InAlP2 (indium aluminum phosphide) in P-4m2, Ba_{Al} | HSE (remark: a charge may not be stable; not checked against measurements) | transition level above valence band (+2/0) 0.11 eV | transition level below conduction band (+2/0) 2.15 eV
a-InZnO (In:Zn = 1:5), O atom (neighbours Zn at 1.94 Å (which has 4 O), Zn at 2.02 Å (4 O), In at 2.11 Å (5 O), In at 2.31 Å (5 O); 2.4 Å from the defect) at an O vacancy (charge +2; the missing O was bonded to 2 In and 2 Zn; nearest metals Zn at 2.3 Å, Zn at 2.4 Å, In at 2.4 Å, In at 2.7 Å and Zn at 2.9 Å), spectrum broadened by 1 eV, photon energies calibrated using the experimental ZnO peak | LAK with a full core hole on r²SCAN geometries (remark: not checked against measurements; a learned potential made the glass) | peak cross-section of the O K-edge absorption (1st of 3 peaks) 1.18 Mb | peak cross-section of the O K-edge absorption (2nd of 3 peaks) 0.53 Mb | peak cross-section of the O K-edge absorption (3rd of 3 peaks) 0.44 Mb
fcc Cu Σ3(112)[1-10] symmetric tilt GB with Mn solute, sitting substitutionally on Cu positions, solute excess counted as 3.19 solute atoms per nm² | LDA + Landauer transport (remark: the same calculation in r2SCAN missed its lab check on pure metals' clean boundaries; what a magnetic solute adds depends strongly on the functional; may not be converged) | specific resistance added to the clean boundary's 0.126 fΩ m² | specific resistance 0.227 fΩ m² | mean electron reflection probability 20.4 % | Landauer conductance per area 0.8989 ×10¹⁵ S/m²
substrate-free (01-11) slab of 6 cation planes cut from hexagonal La2O3 (space group P-3m1), indexed on a 3.9 × 3.9 × 6.1 Å cell, 2×1 supercell, 2 extra O per face bound as peroxide, per 55 Å² cell | r²SCAN+rVV10 (remark: not checked against measurements) | mean bond length of peroxide O bound to 5 cations (at the surface) 2.71 Å | mean Bader charge of peroxide O bound to 5 cations (at the surface) -0.82 e
the reaction Rh(CH2CHCH2)(CO)* → Rh(CH2CHCH2)* + CO* on Si-terminated MnP-type RhSi(011) (axes b < a < c) precovered with 15.2 Si per nm², 1.58 nm² cell | harmonic transition-state theory on rev-vdW-DF2 (remark: this method missed its lab check on clean surfaces' barriers; the surface itself rearranges) | log10 of the forward rate constant in s⁻¹ (200 °C) 9.3 | log10 of the forward rate constant in s⁻¹ (300 °C) 10.1 | log10 of the forward rate constant in s⁻¹ (400 °C) 10.6 | log10 of the backward rate constant in s⁻¹ (300 °C, per site at unit coverages) 9.8
α-Al2O3 in R-3c, Ca on Al's site next to Si on Al's site, charge +1, spin 1/2, about C1 symmetry | PBEsol on HSE06 geometries | net spin on all the Al atoms -0.01 electrons | net spin on all the Ca atoms 0.02 electrons | net spin on all the O atoms 0.99 electrons | net spin on all the Si atoms 0.00 electrons
gallium(III) nitride, F_{N}–Ca_{Ga}, charge state +1, Cs symmetry | r²SCAN | mean distance from F to 2 Ga neighbours (for the defect's F) 2.123 Å | net spin moment 0 μB
a-InGaZnO (In:Ga:Zn = 5:1:6), O atom (neighbours Zn at 1.85 Å (which has 3 O), Ga at 1.85 Å (4 O), Zn at 2.00 Å (4 O), Zn at 2.40 Å (4 O); 3.93 Å from the defect) at an O vacancy (charge +2; the missing O was bonded to 1 In and 3 Zn; nearest metals Zn at 2.2 Å, In at 2.3 Å, Zn at 2.3 Å, Zn at 2.9 Å and Zn at 3.7 Å) | r²SCAN (remark: such values missed their lab check; a learned potential made the glass; includes a lasting rearrangement of the glass) | quadrupole coupling C_Q of ¹⁷O -3.22 MHz | field-gradient asymmetry η 0.40
cubic indium(III) oxide, Te_{O}, total magnetic moment 1 μB for q = +3 and 0 μB for q = +2, metastable configuration at q = +3 | r²SCAN (remark: it has rearranged away from the named sites; one charge is never the lowest (negative U); this method missed its lab check) | transition level above valence band (+3/+2) 0.19 eV | transition level below conduction band (+3/+2) 1.48 eV
hydroxylated wurtzite ZnO(10-10), with 3.0 terminal OH, 3.0 bridging OH and 3.0 H2O per nm², reaction O-H* + SiH2Cl2 → O-SiH2Cl* + HCl (first ligand exchange), 1.34 nm² cell | HSE06-D3(BJ)//r²SCAN+rVV10 (remark: not checked against measurements) | adsorption energy before reaction (negative if bound) -1.12 eV | reaction energy (from the separated reactants to the separated products) -0.44 eV | reaction energy (from the separated reactants to the separated products, at the best site found) -0.50 eV | reaction energy (from the separated reactants to the adsorbed products, before desorption) -0.73 eV | desorption energy of the gaseous product 0.28 eV
reaction in water in which HO2⁻ retains its O–O bond while cleaving the Si–O bond of a Si(OSiH3)3-OH cluster used to model SiO2, 3 additional explicit water molecules, 1 M etchant, associative mechanism | LC-ωPBE-D3(BJ)/SMD//B3LYP-D4 (remark: this method missed its lab check) | log10 of the Eyring rate per bond in s⁻¹ (25 °C, 1 mol/L of etchant) 0.1
adsorbed Cu cluster of size n = 4 on Si(110) whose top Si atoms each carry one H, putative global minimum, unreacted with the surface | HSE06+D3(BJ)//r²SCAN+rVV10 (remark: the same calculation in r2SCAN+rVV10 missed its lab check; includes a change of depth between the clusters; rests on an intact structure that is metastable against reacting with the surface) | energy to split into adsorbed clusters of 2 and 2 atoms 1.53 eV
surface reaction CH3C(CH)O_ads → CH3CCH_ads + O_ads on single-crystal Ir(100) | rev-vdW-DF2 (remark: this method missed its lab check) | activation barrier from the adsorbed reactant 0.93 eV
Si2H6 adsorbed on the N(CH3)2-precovered Si-terminated NbSi2(10-12) surface (3.9 N(CH3)2/nm²), in-plane cell area 1.53 nm² | optB88-vdW//rev-vdW-DF2 (remark: the same calculation in rev-vdW-DF2 missed its lab check on clean surfaces; the layer rearranges into a higher form than its reference, and a lower one may exist; an adsorbed state may be short-lived) | adsorption energy (negative if bound) -0.22 eV
m-hafnia, Sc_{Hf}–Nb_{Hf}, charge +1, spin 1/2, about C1 symmetry, nucleus: Nb with 7 O at 1.88 to 2.28 Å, part of the defect, 4.27 Å from the atom with the most spin | HSE (remark: not checked against measurements) | quadrupole coupling eQVzz/h of ⁹³Nb -55.9 MHz | field-gradient asymmetry η 0.31
Ca at the Σ5 (001) twist grain boundary in bcc Mo, solute at its minimum-energy site, area per solute 0.99 nm² | r²SCAN | shortest Ca-Mo distance from the solute 2.79 Å | Bader charge of the Ca solute 1.14 e | Voronoi volume of the Ca solute 19.0 Å³
AlCl3 on Al-terminated Al3Ti(110) with 6.4 I atoms per nm² preadsorbed, in-plane cell area 1.4 nm² | rev-vdW-DF2 (remark: an adsorbed state may be short-lived; the layer has a lower arrangement that the search missed) | longest Al-Cl bond length within the adsorbate 2.14 Å
aqueous cleavage of the Si-Si bond of SiH(OSiH3)2-SiH3 (a cluster model of silicon's native oxide) by F⁻ with NH4⁺, 3 more waters included explicitly, 1 mol dm⁻³ etchant with its components already associated, proceeds associatively | ωB97M-V/SMD//B3LYP-D4 (remark: this method missed its lab check; B3LYP-D4 and ωB97M-V disagree, so the saddle may be misplaced) | gas-phase electronic part of the Gibbs energy barrier at 25 °C -31.5 kJ/mol | continuum solvation part of the Gibbs energy barrier at 25 °C 19.0 kJ/mol | zero-point part of the Gibbs energy barrier at 25 °C 8.2 kJ/mol | thermal enthalpy part of the Gibbs energy barrier at 25 °C -0.9 kJ/mol | entropic (-TΔS) part of the Gibbs energy barrier at 25 °C 60.8 kJ/mol
a-GaZnO (Ga:Zn = 1:2), Zn atom (bonded to 4 O; 2.95 Å from the defect) at interstitial H (charge -1; as a hydroxyl; nearest metals Zn at 2.4 Å, Zn at 2.4 Å, Zn at 2.4 Å, Zn at 2.7 Å and Ga at 2.9 Å) | LAK on r²SCAN geometries (remark: such values missed their lab check; a learned potential made the glass; it may ionize in a larger cell; metals trap two of the electrons, and in HSE06 such forms are almost never as stable as charge +1; includes a lasting rearrangement of the glass; the sign means little, as η is near 1) | quadrupole coupling C_Q of ⁶⁷Zn -11.7 MHz
amorphous In-Ga-Zn oxide (In:Ga:Zn = 3:1:2), O atom (bonded to 3 In and 1 Zn; 3.53 Å from the defect) at interstitial H (charge -1; as a hydroxyl; nearest metals Ga at 2.3 Å, In at 2.6 Å, In at 2.8 Å, In at 2.8 Å and Ga at 3.0 Å) | LAK on r²SCAN geometries (remark: such values missed their lab check; a learned potential made the glass; it may ionize in a larger cell; metals trap two of the electrons, and in HSE06 such forms are almost never as stable as charge +1) | quadrupole coupling C_Q of ¹⁷O -1.37 MHz
intermediate of the gas-phase reaction Hf(CH3)2Cp2 + Si(OH)3(Si(OH)3) → Hf(Si(OH)3)(CH3)Cp2 + Si(OH)3(CH3), singlet, whose only reacting bonds are the old Si-Si and the new Si-C; second reactant: a molecular model of an oxygen vacancy, which is an Si-Si bond; surface modeled: silica | PBE0-D3(BJ)//ωB97X-D3(BJ) (remark: not checked against measurements) | enthalpy at 298 K relative to the separated reactants -80.5 kJ/mol
the reaction SiH2Cl2* → SiHCl2* + H* on Si-terminated CoSi2(111) precovered with 5.4 Co per nm², 1.12 nm² cell | r²SCAN+rVV10//rev-vdW-DF2 (remark: the same calculation in rev-vdW-DF2 missed its lab check on clean surfaces' barriers; may include the slab's own magnetism; it binds differently on the clean surface; the clean surface's value is doubtful) | energy of the transition state less that on the clean surface, both relative to the gas -2.34 eV
CH3CH(CH2)CH3 transfer from Al(CH3CH(CH2)CH3)3Cl* to the Al-terminated NiAl(100) surface to give Al(CH3CH(CH2)CH3)2Cl* and CH3CH(CH2)CH3* | optB88-vdW//rev-vdW-DF2 (remark: the same calculation in rev-vdW-DF2 missed its lab check) | activation barrier from the adsorbed reactant 0.33 eV
reaction Si3H8* → SiH3SiH2* + SiH3* on Ru/Si-terminated CsCl-type RuSi(110) precovered with 7.2 Cl per nm², in-plane cell area 0.97 nm² | harmonic transition-state theory on r²SCAN+rVV10//rev-vdW-DF2 (remark: the same calculation in rev-vdW-DF2 missed its lab check on clean surfaces' barriers; the surface itself rearranges; the layer rearranges into a higher form than its reference, and a lower one may exist; it may split as it lands; only an estimate, as no saddle converged) | log10 of the forward rate constant in s⁻¹ (200 °C) 5.0 | log10 of the forward rate constant in s⁻¹ (300 °C) 6.4 | log10 of the forward rate constant in s⁻¹ (400 °C) 7.3